First-principles data

compound & space group & case & method & remark & result \\
\hline
reaction Rh(acac)3(g) + 5/2 SiH2Cl2(g) → RhSi(s) + 3 CH3CCH(g) + 3/2 SiCl2(g) + 3 CH2CO(g) + 2 HCl(g) + 3 H2O(g) & - & acac: acetylacetonate & rev-vdW-DF2 & this method missed its lab check, putting depositions too far uphill & E$_{elec}$(products) − E$_{elec}$(reactants) 11.25 eV; Gibbs free energy of reaction at 200 °C and 1 bar partial pressure of each gas 3.47 eV; Gibbs free energy of reaction at 300 °C and 1 bar partial pressure of each gas 1.99 eV; Gibbs free energy of reaction at 400 °C and 1 bar partial pressure of each gas 0.51 eV \\
Li$_{2}$CdPb & Fm-3m & r2SCAN structure & PBEsol & - & resistivity–mean free path product, constant-λ approximation 11.0 ×10⁻¹⁶ Ω m² \\
the gas-phase reaction Si2H6 → SiH3SiH2 + H & - & - & a collision-limit estimate on r²SCAN-D4//PBE0-D3(BJ) with Lindemann falloff & not checked against measurements & upper-limit log10 k (k in s⁻¹) at 300 °C with 100 Pa of N$_{2}$ as bath gas -14.7 \\
Si-Si bond scission (Si cluster model: Si(SiH$_{3}$)$_{2}$(OH)-SiH$_{3}$, etchant: HF + H$_{3}$O⁺, solvent: water) & - & 3 further explicit waters, etchant at 1 mol/L, its parts already together, associative path & r²SCAN-D4/SMD//B3LYP-D4 & this method missed its lab check; the change with temperature is unreliable & log10 of the reaction rate per bond in 1/s from the Eyring equation at 80 °C with the preassociated etchant complex at 1 M -7.3 \\
antipolar orthorhombic Pbca Hf$_{0.5}$Zr$_{0.5}$O$_{2}$ with a germanium cation fraction of 6.25% & - & clamped to the polar phase's (001) plane at +1% biaxial strain, in its own lowest orientation, one quasi-random Hf15Zr15Ge2O64 cell & PBEsol & not checked against measurements & pseudocubic short-axis length 4.946 Å; middle pseudocubic lattice parameter 5.064 Å; largest of the three pseudocubic cell lengths 5.320 Å \\
bismuth-doped silicon (Fd-3m) with a substitutional dopant concentration of 7.7×10²⁰ cm⁻³ (1.56 at.%) & - & periodic array of neutral dopants, at the undoped r2SCAN lattice, no spin-orbit coupling & TASK on r²SCAN geometries & not checked against measurements & spectral weight retained by the unfolded band at E$_{F}$ 65 %; Bi contribution to the band at the Fermi level 8.4 %; fraction of the band on the replaced host atom prior to doping, at the Fermi surface 1.6 % \\
rutile TiO2 with 2 Al for Ti and 1 O vacancy in 16 formula units & - & lowest arrangement found, (101) film strained 50% of the way to the lattice of RuO2, space group P1, the ideal rutile cell's axes & LDA & not checked against measurements; the rutile cell can't hold a distortion that may lower it; for one orientation of the dopants & lattice constant a 4.550 Å; unit cell parameter b 4.483 Å; lattice parameter c 2.918 Å; cell volume per formula unit 29.76 Å³; maximum deviation of the cell angles from 90° 1.0 degrees \\
monoclinic zirconia & - & substitutional Gd impurity at the Zr site & r²SCAN & this charge state isn't settled & Q$_{Bader}$(Gd), q = +1 2.19 e \\
gaseous WO2(NMe2)⁻ & - & singlet, anion of: (dimethylamido)dioxotungsten & ωB97X-D3(BJ) & - & energy of zero-point vibrations 2.383 eV \\
gaseous Zn(Me-amd)2 & - & Me-amd: N,N'-dimethylacetamidinato & PBE0-D3(BJ) & - & d$_{min}$(Zn-N), central atom to ligand 2.025 Å; max. Zn-N bond length (central atom to ligand) 2.028 Å; intrinsic atomic orbital (IAO) charge of the central Zn atom 1.41 e; net atomic charge of the central zinc atom by Bader partitioning 1.22 e \\
gas-phase dissociation RuCpMe(CO)2⁺ → RuCp(CO)2 + CH3⁺ & - & - & ωB97M-V//ωB97X-D3(BJ) & not checked against measurements & D(0 K) 4.37 eV \\
gas-phase reaction Ru(CO)4(N2) → Ru(CO)4 + N2 & - & - & CCSD(T)//PBE0-D3(BJ) & - & bond dissociation enthalpy (BDE) at 298 K 27.4 kJ/mol \\
baddeleyite-type hafnium oxide & - & substitutional P impurity at the Hf site, charge +1, P relaxed off the site, no free-carrier scattering, 1e20 defects/cm³, averaged over directions & r²SCAN + T-matrix and Boltzmann transport & this method missed its lab check on dopants that give free carriers; the host's anharmonic force constants fit less well than usual & lattice thermal conductivity at 300 K with defect scattering from the mass difference only 12.2 W/m-K \\
wurtzite AlN with Cr on 8.33% of the cation sites & - & stress-free, one quasi-random Al44Cr4N48 cell & r²SCAN+rVV10 & the cell is held, and may deform if free & effective polar optical phonon frequency in the plane normal to c 616 cm-1; ω$_{eff}$,∥ of the polar phonons (∥ c) 604 cm-1 \\
clean TiN(100) versus NH$_{2}$/NH-terminated amorphous Si$_{3}$N$_{4}$ (4.3 and 4.3 nm⁻², respectively) & - & initial uptake of tricarbonyl(1,3-cyclohexadiene)ruthenium after the inhibitor acetylacetone (enol) (100 Pa; a layer with a one-molecule gap in each cell wherever it stays), precursor at 10 Pa & transition-state theory on r²SCAN+rVV10 (no better than guessing on published processes) & this method missed its lab check on sticking probabilities; first steps on ideal surfaces, not a film's selectivity; one patch of a glass that a learned potential made; the slab has a lower form; this approach missed its lab check on selectivity; uptake on TiN(100) may be too low & orders of magnitude in uptake-rate ratio, TiN(100) over Si$_{3}$N$_{4}$, at 150 °C -6.9; orders of magnitude in uptake-rate ratio, TiN(100) over Si$_{3}$N$_{4}$, at 250 °C -5.8; orders of magnitude in uptake-rate ratio, TiN(100) over Si$_{3}$N$_{4}$, at 350 °C -5.1 \\
wurtzite AlN alloyed with Ca and Ta at 33.3% and 16.7% of the cation sites, respectively & - & stress-free, one quasi-random Al24Ca16Ta8N48 cell & r²SCAN+rVV10 & - & average effective coordination number of N 3.0; average length of bonds to N 1.951 Å \\